Relaxed structures from a DFT study of As on Si's site at the C core of the Lomer edge dislocation in SiC (F-43m)

They can include metastable forms and reference structures, such as a clean host or a free molecule. Learned potentials proposed many of the starting structures, and made any amorphous part.

The defect in the dipole's cell (AsC280Si279, net moment 1 μB), relaxed in r2SCAN:
560
Lattice="15.3561 -15.482 -1.5404 15.3562 15.482 1.5401 0 0 12.3218" pbc="T T T"
Si 15.313 -13.82 0
C 13.915 -12.652 0
C 16.968 -12.725 0
Si 15.748 -9.398 0
Si 18.829 -9.444 0
Si 12.738 -9.32 0
Si 9.728 -9.208 0
C 20.433 -8.355 0
C 14.277 -8.265 0
C 17.314 -8.306 0
C 8.186 -8.196 0
C 11.27 -8.208 0
Si 6.649 -5.161 0
Si 9.726 -5.161 0
Si 12.735 -5.072 0
Si 15.733 -4.991 0.001
Si 18.824 -4.952 0.001
Si 21.97 -4.885 0
Si 25.122 -4.882 0
C 8.188 -4.176 0
C 5.178 -4.058 0
C 11.198 -4.058 0
C 14.166 -3.907 0
C 17.217 -3.863 0.001
C 20.343 -3.796 0
C 26.748 -3.79 0
C 23.546 -3.695 0
Si 7.037 -1.039 0
Si 9.337 -1.039 0
Si 4.177 -0.677 0
Si 12.193 -0.676 -0.001
Si 1.125 -0.582 0
Si 15.226 -0.6 -0.007
Si 18.382 -0.536 -0.003
Si 28.732 -0.515 0
Si 21.561 -0.373 0
Si 25.538 -0.365 0
C 15.066 -14.906 1.54
Si 14.074 -11.564 1.541
Si 17.123 -11.632 1.541
C 18.76 -10.562 1.541
C 15.664 -10.49 1.541
C 12.677 -10.375 1.541
Si 8.187 -7.183 1.541
Si 11.273 -7.187 1.541
Si 14.288 -7.197 1.541
Si 17.327 -7.195 1.541
Si 20.436 -7.206 1.541
Si 23.544 -7.208 1.541
C 6.641 -6.176 1.54
C 9.734 -6.176 1.54
C 12.778 -6.119 1.541
C 15.789 -6.084 1.541
C 18.869 -6.077 1.541
C 21.99 -6.038 1.541
Si 8.188 -3.174 1.54
Si 5.251 -3.015 1.54
Si 11.125 -3.017 1.54
Si 14.039 -2.826 1.541
Si 17.098 -2.768 1.541
Si 20.266 -2.678 1.541
Si 26.832 -2.666 1.54
Si 23.548 -2.541 1.541
C 6.772 -2.048 1.54
C 9.605 -2.048 1.54
C 3.93 -1.758 1.54
C 12.446 -1.757 1.54
C 15.464 -1.667 1.54
C 18.564 -1.62 1.541
C 28.528 -1.611 1.54
C 21.776 -1.485 1.541
C 25.316 -1.48 1.541
Si 6.233 1.435 1.54
Si 10.131 1.435 1.54
Si 3.047 1.598 1.541
Si 13.289 1.589 1.539
As 16.391 1.649 1.541
Si 19.463 1.735 1.541
Si 27.648 1.758 1.54
Si 22.256 2.081 1.541
Si 24.833 2.085 1.541
C 8.188 2.409 1.54
C 4.779 2.655 1.541
C 11.588 2.659 1.539
C 14.697 2.799 1.538
C 17.833 2.843 1.54
C 20.696 3.047 1.541
C 26.385 3.048 1.54
C 23.541 3.321 1.541
Si 6.623 5.944 1.54
Si 9.751 5.946 1.54
Si 12.897 6.045 1.539
Si 15.979 6.09 1.54
Si 18.992 6.166 1.54
Si 22.001 6.274 1.541
C 8.188 7.11 1.54
C 11.297 7.131 1.54
C 14.414 7.179 1.54
C 17.452 7.218 1.54
C 20.459 7.275 1.541
Si 18.996 10.412 1.54
Si 12.91 10.535 1.54
Si 15.998 10.495 1.54
C 14.516 11.623 1.54
C 17.567 11.577 1.54
Si 15.314 -13.82 3.081
C 13.915 -12.652 3.081
C 16.968 -12.725 3.081
Si 15.748 -9.398 3.081
Si 18.829 -9.444 3.081
Si 12.738 -9.32 3.081
Si 9.728 -9.208 3.081
C 20.433 -8.355 3.081
C 14.277 -8.265 3.081
C 17.314 -8.306 3.081
C 8.186 -8.196 3.081
C 11.27 -8.208 3.081
Si 6.649 -5.161 3.081
Si 9.726 -5.161 3.081
Si 12.735 -5.072 3.081
Si 15.733 -4.991 3.081
Si 18.824 -4.952 3.081
Si 21.97 -4.885 3.082
Si 25.122 -4.882 3.081
C 8.188 -4.176 3.081
C 5.178 -4.058 3.081
C 11.198 -4.058 3.08
C 14.166 -3.907 3.081
C 17.217 -3.863 3.081
C 20.344 -3.796 3.082
C 26.748 -3.79 3.08
C 23.546 -3.695 3.081
Si 7.038 -1.039 3.081
Si 9.337 -1.039 3.081
Si 4.177 -0.677 3.081
Si 12.193 -0.676 3.081
Si 1.125 -0.582 3.081
Si 15.227 -0.6 3.088
Si 18.383 -0.537 3.085
Si 28.732 -0.515 3.081
Si 21.561 -0.374 3.083
Si 25.538 -0.366 3.081
C 5.897 0.377 3.081
C 10.479 0.378 3.08
C 2.798 0.515 3.081
C 13.578 0.517 3.078
C 16.668 0.546 3.121
C 19.768 0.667 3.083
C 27.326 0.673 3.081
C 22.727 1.066 3.082
C 24.363 1.068 3.081
Si 8.186 3.578 3.081
Si 4.907 3.761 3.081
Si 11.46 3.766 3.083
Si 14.59 3.878 3.104
Si 17.653 3.937 3.102
Si 20.609 4.098 3.084
Si 26.478 4.1 3.081
Si 23.543 4.286 3.082
C 6.596 4.782 3.081
C 9.777 4.784 3.08
C 12.963 4.928 3.082
C 16.063 4.995 3.081
C 19.054 5.108 3.08
C 22.011 5.268 3.081
C 25.073 5.269 3.081
Si 11.294 8.282 3.081
Si 14.404 8.294 3.081
Si 17.443 8.289 3.081
Si 20.458 8.297 3.081
C 9.743 9.446 3.081
C 12.863 9.409 3.08
C 15.942 9.401 3.08
C 18.953 9.364 3.08
Si 14.635 12.725 3.08
Si 17.69 12.662 3.081
C 16.267 13.813 3.081
C 15.067 -14.906 4.621
Si 14.074 -11.565 4.621
Si 17.123 -11.632 4.621
C 18.76 -10.562 4.621
C 15.664 -10.49 4.621
C 12.677 -10.375 4.621
Si 8.188 -7.183 4.621
Si 11.273 -7.187 4.621
Si 14.288 -7.197 4.621
Si 17.327 -7.195 4.621
Si 20.436 -7.206 4.621
Si 23.544 -7.208 4.621
C 6.641 -6.176 4.621
C 9.734 -6.176 4.621
C 12.778 -6.119 4.621
C 15.789 -6.084 4.621
C 18.869 -6.077 4.622
C 21.99 -6.038 4.622
Si 8.188 -3.174 4.621
Si 5.251 -3.015 4.621
Si 11.126 -3.016 4.621
Si 14.04 -2.826 4.623
Si 17.099 -2.767 4.623
Si 20.263 -2.676 4.624
Si 26.831 -2.666 4.621
Si 23.546 -2.54 4.622
C 6.772 -2.048 4.621
C 9.605 -2.048 4.621
C 3.93 -1.758 4.621
C 12.447 -1.757 4.62
C 15.466 -1.672 4.624
C 18.563 -1.619 4.625
C 28.528 -1.611 4.621
C 21.774 -1.484 4.623
C 25.316 -1.48 4.621
Si 6.234 1.435 4.621
Si 10.138 1.435 4.621
Si 3.047 1.598 4.621
Si 13.321 1.597 4.624
Si 16.409 1.67 4.649
Si 19.438 1.752 4.625
Si 27.649 1.758 4.621
Si 22.254 2.082 4.623
Si 24.832 2.085 4.622
C 8.188 2.409 4.62
C 4.78 2.655 4.621
C 11.594 2.657 4.62
C 14.757 2.761 4.621
C 17.81 2.83 4.621
C 20.697 3.045 4.622
C 26.385 3.048 4.621
C 23.541 3.32 4.621
Si 6.623 5.944 4.621
Si 9.751 5.946 4.621
Si 12.897 6.045 4.625
Si 15.98 6.091 4.625
Si 18.993 6.165 4.624
Si 22.002 6.274 4.622
C 8.188 7.11 4.621
C 11.297 7.132 4.621
C 14.415 7.18 4.62
C 17.453 7.219 4.621
C 20.46 7.275 4.621
Si 18.996 10.412 4.621
Si 12.91 10.535 4.621
Si 15.999 10.495 4.621
C 14.516 11.623 4.621
C 17.567 11.577 4.621
Si 15.313 -13.82 6.161
C 13.915 -12.652 6.161
C 16.968 -12.725 6.161
Si 15.748 -9.398 6.161
Si 18.829 -9.443 6.161
Si 12.738 -9.32 6.161
Si 9.728 -9.208 6.161
C 20.433 -8.355 6.161
C 14.277 -8.265 6.161
C 17.314 -8.306 6.161
C 8.187 -8.196 6.161
C 11.27 -8.208 6.161
Si 6.649 -5.161 6.161
Si 9.726 -5.161 6.161
Si 12.735 -5.072 6.161
Si 15.733 -4.991 6.162
Si 18.823 -4.952 6.162
Si 21.969 -4.884 6.162
Si 25.121 -4.881 6.161
C 8.188 -4.176 6.161
C 5.178 -4.058 6.161
C 11.198 -4.059 6.161
C 14.166 -3.908 6.162
C 17.217 -3.863 6.162
C 20.342 -3.795 6.163
C 26.747 -3.79 6.161
C 23.545 -3.694 6.162
Si 7.038 -1.038 6.161
Si 9.338 -1.038 6.161
Si 4.177 -0.676 6.161
Si 12.196 -0.675 6.161
Si 1.125 -0.582 6.161
Si 15.245 -0.582 6.165
Si 18.357 -0.518 6.164
Si 28.732 -0.515 6.161
Si 21.552 -0.369 6.163
Si 25.537 -0.365 6.162
C 5.897 0.377 6.161
C 10.479 0.377 6.16
C 2.798 0.515 6.161
C 13.577 0.516 6.16
C 16.665 0.572 6.163
C 19.761 0.67 6.162
C 27.326 0.673 6.161
C 22.725 1.066 6.162
C 24.362 1.068 6.162
Si 8.187 3.578 6.161
Si 4.907 3.761 6.161
Si 11.464 3.765 6.161
Si 14.601 3.858 6.165
Si 17.654 3.923 6.165
Si 20.608 4.098 6.162
Si 26.478 4.099 6.161
Si 23.543 4.286 6.162
C 6.596 4.782 6.161
C 9.778 4.783 6.161
C 12.968 4.924 6.161
C 16.064 4.995 6.161
C 19.052 5.108 6.161
C 22.011 5.268 6.161
C 25.073 5.268 6.161
Si 11.294 8.282 6.162
Si 14.404 8.294 6.161
Si 17.443 8.289 6.162
Si 20.458 8.297 6.162
C 9.743 9.447 6.161
C 12.863 9.409 6.161
C 15.943 9.401 6.161
C 18.953 9.365 6.161
Si 14.635 12.725 6.161
Si 17.69 12.662 6.161
C 16.267 13.813 6.161
C 15.066 -14.906 7.701
Si 14.074 -11.564 7.701
Si 17.123 -11.632 7.701
C 18.76 -10.562 7.702
C 15.664 -10.49 7.702
C 12.677 -10.375 7.701
Si 8.188 -7.183 7.702
Si 11.273 -7.187 7.701
Si 14.288 -7.197 7.702
Si 17.327 -7.195 7.702
Si 20.436 -7.206 7.702
Si 23.543 -7.208 7.701
C 6.641 -6.176 7.702
C 9.734 -6.176 7.701
C 12.778 -6.119 7.701
C 15.789 -6.084 7.702
C 18.869 -6.077 7.702
C 21.99 -6.038 7.702
Si 8.188 -3.173 7.701
Si 5.251 -3.015 7.701
Si 11.126 -3.016 7.701
Si 14.041 -2.823 7.701
Si 17.097 -2.763 7.702
Si 20.258 -2.671 7.702
Si 26.831 -2.666 7.701
Si 23.544 -2.539 7.702
C 6.772 -2.048 7.701
C 9.605 -2.048 7.701
C 3.93 -1.758 7.701
C 12.447 -1.758 7.701
C 15.465 -1.671 7.702
C 18.56 -1.615 7.702
C 28.528 -1.611 7.701
C 21.772 -1.483 7.702
C 25.316 -1.48 7.702
Si 6.235 1.436 7.701
Si 10.14 1.436 7.701
Si 3.048 1.598 7.702
Si 13.324 1.598 7.7
Si 16.413 1.661 7.701
Si 19.436 1.754 7.702
Si 27.648 1.758 7.701
Si 22.253 2.082 7.702
Si 24.832 2.084 7.702
C 8.188 2.409 7.701
C 4.78 2.655 7.701
C 11.594 2.657 7.7
C 14.759 2.759 7.7
C 17.811 2.829 7.701
C 20.698 3.045 7.702
C 26.385 3.048 7.701
C 23.541 3.32 7.702
Si 6.623 5.944 7.701
Si 9.752 5.946 7.701
Si 12.899 6.043 7.7
Si 15.98 6.089 7.701
Si 18.992 6.164 7.701
Si 22.001 6.274 7.702
C 8.188 7.11 7.701
C 11.297 7.131 7.701
C 14.415 7.18 7.7
C 17.453 7.219 7.701
C 20.46 7.275 7.702
Si 18.996 10.412 7.701
Si 12.909 10.535 7.701
Si 15.999 10.495 7.701
C 14.516 11.624 7.701
C 17.567 11.577 7.701
Si 15.313 -13.82 9.242
C 13.915 -12.652 9.242
C 16.968 -12.725 9.242
Si 15.748 -9.398 9.242
Si 18.829 -9.443 9.242
Si 12.738 -9.32 9.242
Si 9.728 -9.208 9.242
C 20.433 -8.355 9.242
C 14.277 -8.265 9.242
C 17.314 -8.306 9.242
C 8.186 -8.196 9.242
C 11.27 -8.208 9.242
Si 6.649 -5.161 9.242
Si 9.726 -5.161 9.242
Si 12.735 -5.072 9.241
Si 15.733 -4.991 9.242
Si 18.823 -4.951 9.242
Si 21.969 -4.884 9.241
Si 25.121 -4.881 9.241
C 8.188 -4.176 9.242
C 5.178 -4.058 9.242
C 11.198 -4.059 9.241
C 14.166 -3.908 9.241
C 17.217 -3.863 9.242
C 20.342 -3.795 9.241
C 26.747 -3.79 9.241
C 23.545 -3.695 9.241
Si 7.038 -1.038 9.241
Si 9.337 -1.038 9.241
Si 4.177 -0.676 9.242
Si 12.196 -0.675 9.24
Si 1.125 -0.582 9.242
Si 15.245 -0.582 9.238
Si 18.357 -0.518 9.24
Si 28.732 -0.515 9.241
Si 21.552 -0.369 9.241
Si 25.537 -0.365 9.242
C 5.897 0.377 9.241
C 10.479 0.377 9.241
C 2.798 0.515 9.242
C 13.577 0.516 9.241
C 16.664 0.572 9.239
C 19.761 0.67 9.241
C 27.326 0.673 9.242
C 22.725 1.066 9.242
C 24.362 1.068 9.242
Si 8.187 3.578 9.241
Si 4.907 3.761 9.242
Si 11.464 3.765 9.239
Si 14.601 3.859 9.235
Si 17.653 3.923 9.236
Si 20.608 4.098 9.241
Si 26.478 4.099 9.242
Si 23.543 4.286 9.242
C 6.596 4.782 9.242
C 9.778 4.784 9.241
C 12.968 4.924 9.24
C 16.064 4.995 9.24
C 19.052 5.108 9.242
C 22.011 5.268 9.242
C 25.073 5.269 9.242
Si 11.294 8.282 9.24
Si 14.404 8.294 9.24
Si 17.443 8.289 9.241
Si 20.458 8.297 9.241
C 9.742 9.447 9.241
C 12.863 9.409 9.241
C 15.943 9.401 9.241
C 18.953 9.365 9.242
Si 14.635 12.725 9.241
Si 17.69 12.662 9.242
C 16.267 13.813 9.242
C 15.066 -14.906 10.782
Si 14.074 -11.564 10.782
Si 17.123 -11.632 10.782
C 18.76 -10.562 10.782
C 15.664 -10.49 10.782
C 12.677 -10.375 10.782
Si 8.187 -7.183 10.782
Si 11.273 -7.187 10.782
Si 14.288 -7.197 10.782
Si 17.326 -7.195 10.782
Si 20.436 -7.206 10.782
Si 23.544 -7.208 10.781
C 6.641 -6.176 10.782
C 9.734 -6.176 10.782
C 12.778 -6.119 10.782
C 15.789 -6.084 10.782
C 18.868 -6.077 10.782
C 21.99 -6.038 10.782
Si 8.188 -3.174 10.782
Si 5.251 -3.015 10.782
Si 11.125 -3.016 10.781
Si 14.04 -2.826 10.78
Si 17.098 -2.766 10.782
Si 20.263 -2.676 10.781
Si 26.831 -2.666 10.782
Si 23.546 -2.54 10.781
C 6.772 -2.048 10.782
C 9.605 -2.048 10.781
C 3.93 -1.758 10.782
C 12.447 -1.757 10.781
C 15.466 -1.672 10.779
C 18.562 -1.618 10.78
C 28.528 -1.611 10.782
C 21.774 -1.484 10.782
C 25.316 -1.48 10.782
Si 6.234 1.435 10.781
Si 10.138 1.436 10.78
Si 3.047 1.598 10.782
Si 13.32 1.598 10.777
Si 16.408 1.671 10.754
Si 19.438 1.752 10.778
Si 27.648 1.758 10.782
Si 22.254 2.082 10.781
Si 24.832 2.085 10.782
C 8.188 2.409 10.781
C 4.779 2.655 10.782
C 11.594 2.657 10.78
C 14.757 2.761 10.779
C 17.81 2.83 10.781
C 20.697 3.045 10.782
C 26.385 3.048 10.782
C 23.541 3.32 10.782
Si 6.623 5.944 10.782
Si 9.751 5.946 10.78
Si 12.896 6.046 10.776
Si 15.98 6.091 10.776
Si 18.992 6.165 10.779
Si 22.002 6.274 10.782
C 8.188 7.11 10.782
C 11.296 7.132 10.78
C 14.414 7.181 10.78
C 17.453 7.219 10.781
C 20.46 7.275 10.782
Si 18.996 10.412 10.782
Si 12.909 10.535 10.781
Si 15.998 10.495 10.781
C 14.516 11.623 10.782
C 17.567 11.577 10.782
C 5.897 0.377 12.322
C 10.478 0.378 12.321
C 2.798 0.515 12.322
C 13.577 0.517 12.322
C 16.666 0.548 12.282
C 19.767 0.667 12.32
C 27.326 0.673 12.322
C 22.727 1.066 12.322
C 24.363 1.068 12.322
Si 8.186 3.578 12.321
Si 4.907 3.761 12.322
Si 11.46 3.766 12.318
Si 14.59 3.878 12.296
Si 17.653 3.937 12.3
Si 20.609 4.098 12.32
Si 26.478 4.1 12.322
Si 23.543 4.286 12.322
C 6.596 4.782 12.322
C 9.777 4.784 12.321
C 12.963 4.928 12.318
C 16.063 4.996 12.32
C 19.054 5.108 12.323
C 22.011 5.268 12.322
C 25.072 5.269 12.322
Si 11.294 8.282 12.321
Si 14.404 8.294 12.321
Si 17.442 8.289 12.321
Si 20.458 8.297 12.322
C 9.743 9.446 12.322
C 12.863 9.409 12.322
C 15.942 9.401 12.322
C 18.953 9.364 12.322
Si 14.635 12.725 12.322
Si 17.69 12.662 12.322
C 16.267 13.813 12.322
